DFT results

formula  space group  method  incompressibility [GPa]
Sm3Co2Ge3  Cmcm  r2SCAN  89